Simulation summary

HSE gives monoclinic TiNi5 (C2/m) a computed band gap of 0.0 eV.
LDA predicts that Li4ZrS4 (I-42m) has a computed lowest direct bandgap of 3.142 eV.
LDA gives orthorhombic Ti5Mg3 (Cmmm) a volume per atom of 17 Å^3/atom.
GGA-PBE gives cubic Mg2Ni3B (P4332) a net spin moment of 0.0 μ_B/atom.
GGA-PBEsol predicts that Na2PtC6N6 (P-31m) has a bulk modulus B of 20 GPa.
mTASK gives InB3N4 (Amm2) (+0.75% biaxial strain in the (010) plane) a hole effective mass m_h* harmonically averaged over directions of 0.635 m0.
OFR2 predicts that tetragonal Ru5Ni4 (I4/mmm) (remark: doubtful: it includes the strain energy of another functional's geometry) has a heat of formation of 0.1 eV per atom.
MGGAC gives SO2 (Aea2) an electron effective mass m* of 2.37 m0.